LDA gives CuAu-ordered InGaSb2 (#115) a volume of 31.1 A^3/atom.
r²SCAN gives Au4PbSnP4 (#38) (-1.5% isotropic strain within the (001) plane) (remark: doubtful) a N(E_F) of 0.308 states/eV per atom.
PBEsol gives InGa2AlO6 (R3) (-4.5% biaxial strain in the (0001) plane, other dimensions held) an avg. NN distance r_NN of 1.874 Å, a smallest first-neighbour distance of oxygen of 1.844 Å and a distance from O to its farthest first-shell neighbor of 2.214 Å.
TPSS predicts that MgO (under 6 GPa) has an electron band mass of 0.37 m₀.